DFT results

[HSE06] baddeleyite-type HfO₂, Ti incorporated on the Hf sublattice, charge -2, spin 1, about C1 symmetry, nucleus: Hf with 7 O at 2.04 to 2.28 Å, 3.38 Å from the atom with the most spin (remark: hardly checked against measurements for such a metal; the isotropic part lacks core polarization): smallest-magnitude principal value of the ¹⁷⁷Hf hyperfine tensor = 2.42 MHz, hafnium-177 hyperfine interaction tensor eigenvalue with the middle absolute value = 2.59 MHz, largest-magnitude principal value of the ¹⁷⁷Hf hyperfine tensor = 2.71 MHz
[HSE06] HfZrO4 (Pc), La on Zr's site, polar orthorhombic phase, Hf and Zr in alternate (001) planes, charge 0, spin 1/2, about C1 symmetry, nucleus: Hf with 7 O at 2.01 to 2.34 Å, 2.08 Å from the atom with the most spin (remark: a lower, rearranged state exists; the isotropic part lacks core polarization): smallest-magnitude principal value of the ¹⁷⁷Hf hyperfine tensor = -23.2 MHz, hafnium-177 hyperfine interaction tensor eigenvalue with the middle absolute value = -24.2 MHz, largest-magnitude principal value of the ¹⁷⁷Hf hyperfine tensor = -26.7 MHz
[HSE06] hafnon (HfSiO₄), silicon–oxygen divacancy, charge -3, spin 1/2, about Cs symmetry, nucleus: Hf with 7 O at 1.98 to 2.37 Å, 3.64 Å from the atom with the most spin (remark: hardly checked against measurements for such a metal; the orbital term is left out, and may be large; the isotropic part lacks core polarization): smallest-magnitude principal value of the ¹⁷⁷Hf hyperfine tensor = 86.8 MHz, hafnium-177 hyperfine interaction tensor eigenvalue with the middle absolute value = 90.4 MHz, largest-magnitude principal value of the ¹⁷⁷Hf hyperfine tensor = 111 MHz